| crystal | space group | theory | remark | result |
|---|---|---|---|---|
| Cs₂Li₃At₅ | C2/m, #12 | DFT (PBEsol) | - | hole effective mass mh* harmonically averaged over directions 0.651 m_0; polycrystalline shear modulus in the Voigt-Reuss-Hill approximation 5.26 GPa; isotropic Young's modulus in the Voigt–Reuss–Hill (VRH) scheme 13.64 GPa; ν (Hill average) 0.296; longitudinal sound speed in the polycrystalline material 1.814 km/s |
| Cd₃Zn₂STe₄ | Cm, #8 | vdW-DF3-opt2 | - | hole effective mass mh* harmonically averaged over directions 0.150 m_0 |
| sodium bismuth tin oxide NaBiSn₂O₆ | R3, #146 | DFT (PBEsol) | - | hole effective mass mh* harmonically averaged over directions 1.700 m_0; polycrystalline shear modulus in the Voigt-Reuss-Hill approximation 63.85 GPa; isotropic Young's modulus in the Voigt–Reuss–Hill (VRH) scheme 163.8 GPa; c11 230.5 GPa; c12 108.1 GPa |
| NbOIBr | P1, #1 | rVV10 | doubtful | hole effective mass mh* harmonically averaged over directions 5.192 m_0 |
| LuSc2AlN4 | R3m | EV93 | - | hole effective mass mh* harmonically averaged over directions 0.408 m_0 |
| K₂Na₂SeTe | P4mm, #99 | LAK | doubtful | hole effective mass mh* harmonically averaged over directions 0.903 m_0 |
| CdIn2SnO6 | R3 | r2SCAN meta-GGA | - | hole effective mass mh* harmonically averaged over directions 1.956 m_0 |
| ScBi₃Se₄Te₂ | Cm, #8 | DFT-LDA | doubtful | hole effective mass mh* harmonically averaged over directions 0.597 m_0 |
| lutetium indium selenide LuInSe₂ | R-3m, #166 | AK13 | - | hole effective mass mh* harmonically averaged over directions 0.247 m_0 |
| BeHgZn2S4 | R3m | TASK | - | hole effective mass mh* harmonically averaged over directions 0.626 m_0 |
| CaTaNO₂ | I4/mcm, #140 | BLYP | - | hole effective mass mh* harmonically averaged over directions 0.407 m_0 |
| sodium niobium oxide NaNb₃O₈ | C2/c, #15 | r²SCAN+D3(BJ) | doubtful | hole effective mass mh* harmonically averaged over directions 2.123 m_0 |
| BaLaScHfO₆ | R3, #146 | DFT (PBEsol) | - | hole effective mass mh* harmonically averaged over directions 2.029 m_0; polycrystalline shear modulus in the Voigt-Reuss-Hill approximation 47.16 GPa; isotropic Young's modulus in the Voigt–Reuss–Hill (VRH) scheme 125.6 GPa; c11 215.0 GPa; c12 109.3 GPa; c13 80.81 GPa |
| K3Sc3Se2STe3 | Cm | TM | - | hole effective mass mh* harmonically averaged over directions 0.348 m_0; KScSeTe–KScSTe mixing energy (R3m endmembers as reference) 0.701 meV/atom |
| Sb₄SSeTe₄ | Pm, #6 | DFT-LDA | doubtful: the gap is so narrow that the bands may be inverted | hole effective mass mh* harmonically averaged over directions 0.144 m_0 |
| lithium zirconium ruthenium phosphide LiZrRuP | F-43m, #216 | DFT (PBEsol) | - | hole effective mass mh* harmonically averaged over directions 0.647 m_0; polycrystalline shear modulus in the Voigt-Reuss-Hill approximation 63.83 GPa; isotropic Young's modulus in the Voigt–Reuss–Hill (VRH) scheme 169.8 GPa; c11 225.5 GPa; c12 137.7 GPa |
| yttrium copper oxide Y₃CuO₆ | P-1, #2 | BLYP | doubtful | hole effective mass mh* harmonically averaged over directions 1.441 m_0 |
| SrPb2Br5Cl | Cm | r2SCAN meta-GGA | doubtful | hole effective mass mh* harmonically averaged over directions 2.608 m_0 |
| beryllium mercury sulfide BeHgS₂ | Pmn2₁, #31 | r2SCAN meta-GGA | - | hole effective mass mh* harmonically averaged over directions 0.949 m_0; relative energy E_rel (reference: P-4m2 structure) -16.34 meV/atom |
| calcium aluminum bismuth oxide Ca₂AlBiO₆ | I4/m, #87 | SCAN | doubtful | hole effective mass mh* harmonically averaged over directions 1.708 m_0 |
| lead cadmium sulfide PbCd₂S₃ | Imm2, #44 | DFT (PBEsol) | doubtful | hole effective mass mh* harmonically averaged over directions 1.174 m_0 |
| Hg₂SeS | C2/m, #12 | r2SCAN meta-GGA | - | hole effective mass mh* harmonically averaged over directions 0.429 m_0 |
| Sb₃AsN₄O₄ | P1, #1 | r²SCAN+D4 | - | hole effective mass mh* harmonically averaged over directions 2.473 m_0 |
| Ca₂PCl | R-3m, #166 | GLLB-SC | - | hole effective mass mh* harmonically averaged over directions 0.847 m_0 |